Calculated properties

## F6Na2Ru (P-31m)
HSE06 results
maximum site-projected spin moment: 1.675 Bohr magnetons

## GaSn2Ti6 (P31m), neutral antisite gallium on the tin sublattice (GaSn), 27-atom host supercell
PBEsol results
mean radial displacement of the defect's first coordination shell (positive outward): -0.072 Å
max. displacement of host atoms: 0.094 Å

## BiMn2Pd12Sb (I4/mmm)
PET-OMat-S (machine-learned potential) results
E_form: -0.3 eV atom⁻¹

## Al3As2Ga2N3 (C2)
r2SCAN+D3(BJ) results
remark: doubtful: it includes the strain energy of another functional's geometry
mixing energy relative to Ga5N3As2 and Al5N3As2 in the C2 structure: 33.84 meV/atom

## As2Ga3InN2(11-20) slab (R3m), slab thickness = 3.6 Å
HSE06 results
theoretical band gap: 2.5 eV

## MoNbP3Ta (Cm)
vdW-DF3-opt1 results
N(E) within ~0.4 eV of E_F: 0.391 states/eV per atom

## Mo2Re2S5Te3 (Pm)
r2SCAN+rVV10 results
N(E) within ~0.4 eV of E_F: 0.397 states/eV per atom

## AlCo6Ge (P4/mmm), neutral antisite cobalt on the germanium sublattice (CoGe), 32-atom host supercell
r2SCAN results
N(E) within ~0.4 eV of E_F: 0.732 states/eV per atom
spin polarisation in the vicinity of the Fermi level: -57.70 %
total magnetization of the cell: 41.01 Bohr magnetons
maximum site-projected spin moment: 2.130 Bohr magnetons